1. NdCo2As2 (I4/mmm, no. 139), (101) surface plane, 3.7 Å thick film: PBEsol+DMFT largest long-lived d-shell local moment in the paramagnetic state 0.481 μB, maximum instantaneous local moment of a d shell 1.470 μB, mass enhancement m*/m 1.810
2. HfVSi2O7 (C2, no. 5), F incorporated on the O sublattice (site 1 of 4), 1-in-21 replacement: PBEsol+DMFT largest long-lived d-shell local moment in the paramagnetic state 2.936 μB, maximum instantaneous local moment of a d shell 3.001 μB
3. FeIr3 (P4/mmm, no. 123): PBEsol+DMFT largest long-lived d-shell local moment in the paramagnetic state 0.898 μB, maximum instantaneous local moment of a d shell 2.061 μB
4. InMnF3 (C2/m), (100) surface, 10.8 Å film: PBEsol+DMFT (remark: not the ground state) largest long-lived d-shell local moment in the paramagnetic state 4.916 μB, maximum instantaneous local moment of a d shell 4.925 μB
5. SrNiS3 (P6_3/mmc, no. 194): PBEsol+DMFT largest long-lived d-shell local moment in the paramagnetic state 0.053 μB, maximum instantaneous local moment of a d shell 1.024 μB, mass enhancement m*/m 1.048
6. C15 LaRh2 (Fd-3m, no. 227): PBEsol+DMFT largest long-lived d-shell local moment in the paramagnetic state 0.060 μB, maximum instantaneous local moment of a d shell 1.251 μB
7. MnFe2Si (Fm-3m), Ag substituting for Mn, 1 in 8: PBEsol+DMFT largest long-lived d-shell local moment in the paramagnetic state 2.725 μB, maximum instantaneous local moment of a d shell 3.059 μB
8. MgNi2O4 (C2/m, no. 12), Ge incorporated on the Ni sublattice (site 1 of 3), 1-in-8 replacement: PBEsol+DMFT largest long-lived d-shell local moment in the paramagnetic state 1.826 μB, maximum instantaneous local moment of a d shell 1.873 μB
9. Ti5S4 (I4/m, no. 87): PBEsol+DMFT largest long-lived d-shell local moment in the paramagnetic state 0.214 μB, maximum instantaneous local moment of a d shell 1.623 μB, mass enhancement m*/m 1.245
10. PtNiSn2 (P4mm): PBEsol+DMFT largest long-lived d-shell local moment in the paramagnetic state 0.048 μB, maximum instantaneous local moment of a d shell 0.961 μB, mass enhancement m*/m 1.143
11. Ir8Pd (I4/mmm, no. 139): PBEsol+DMFT largest long-lived d-shell local moment in the paramagnetic state 0.024 μB, maximum instantaneous local moment of a d shell 0.849 μB, mass enhancement m*/m 1.005
12. CuFeSb (R-3m): PBEsol+DMFT largest long-lived d-shell local moment in the paramagnetic state 1.074 μB, maximum instantaneous local moment of a d shell 2.008 μB
13. Sc3Ru3Ge2Si (P-62m, no. 189), (10-10) surface plane, 12.0 Å thick film: PBEsol+DMFT largest long-lived d-shell local moment in the paramagnetic state 0.101 μB, maximum instantaneous local moment of a d shell 1.462 μB, mass enhancement m*/m 1.085
14. BaRu2O6 (Pbam, no. 55), (100) surface plane, 6.0 Å thick film: PBEsol+DMFT largest long-lived d-shell local moment in the paramagnetic state 0.495 μB, maximum instantaneous local moment of a d shell 1.725 μB, mass enhancement m*/m 1.434
15. technetium tribromide (Pmmn, no. 59): PBEsol+DMFT largest long-lived d-shell local moment in the paramagnetic state 1.082 μB, maximum instantaneous local moment of a d shell 1.800 μB
16. CoPd3 (P4/mmm, no. 123), (110) surface plane, 3.8 Å thick film: PBEsol+DMFT largest long-lived d-shell local moment in the paramagnetic state 1.935 μB, maximum instantaneous local moment of a d shell 2.021 μB
17. MoMnGaC (P6_3mc, no. 186): PBEsol+DMFT largest long-lived d-shell local moment in the paramagnetic state 1.721 μB, maximum instantaneous local moment of a d shell 2.496 μB
18. Zn2Cr3GaSe8 (R-3m, no. 166): PBEsol+DMFT (remark: not the ground state) largest long-lived d-shell local moment in the paramagnetic state 3.231 μB, maximum instantaneous local moment of a d shell 3.431 μB
19. LaFe5Al7 (C2), Zn substituting for Al (next to 7 Al, 6 Fe and 1 La), 1 in 14: PBEsol+DMFT largest long-lived d-shell local moment in the paramagnetic state 1.634 μB, maximum instantaneous local moment of a d shell 2.240 μB
20. CrMn2Ni (P4/mmm, no. 123): PBEsol+DMFT largest long-lived d-shell local moment in the paramagnetic state 1.814 μB, maximum instantaneous local moment of a d shell 2.644 μB, mass enhancement m*/m 3.152
21. CrSn2 (Fddd, no. 70): PBEsol+DMFT (remark: not the ground state) largest long-lived d-shell local moment in the paramagnetic state 3.492 μB, maximum instantaneous local moment of a d shell 3.729 μB
22. LaPdMnGe2 (I-4m2, no. 119), neutral missing Mn atom, cell size N_atoms = 25: PBEsol+DMFT largest long-lived d-shell local moment in the paramagnetic state 3.339 μB, maximum instantaneous local moment of a d shell 3.536 μB
23. VNbW2O10 (P4mm, no. 99), neutral missing O atom (next to 1 Nb and 1 W), cell size N_atoms = 28: PBEsol+DMFT largest long-lived d-shell local moment in the paramagnetic state 0.937 μB, maximum instantaneous local moment of a d shell 1.622 μB
24. RhNiCuZn (F-43m, no. 216), (110) surface plane, 4.1 Å thick film: PBEsol+DMFT largest long-lived d-shell local moment in the paramagnetic state 0.643 μB, maximum instantaneous local moment of a d shell 1.092 μB, mass enhancement m*/m 2.509